When BeLiF3 (C2/c) is calculated with r²SCAN0, the volume is 9.3 Å³/atom.

We ran r²SCAN+U on PtNiLiO4 (Imma) and found that its volume is 10.6 Å³/atom.

We ran r²SCAN on Os4Ni2Ta9C5 (I4/mmm) and found that its volume is 13.0 Å³/atom.

We ran optB86b-vdW on POI3 (P21/m) and found that its volume is 36.5 Å³/atom.

When BiAc2O3Br3 (C2/m) is calculated with r²SCAN, the volume is 23.1 Å³/atom.

We ran r²SCAN on CaGd2Se4 (Fd-3m) and found that its volume is 31.4 Å³/atom.

We ran r²SCAN on ordered Be3As1.5P0.5 (P42/nmc) and found that its volume is 14.4 Å³/atom.

We ran r²SCANh on Lu4Sr3O9 (C2/m) and found that its volume is 14.4 Å³/atom.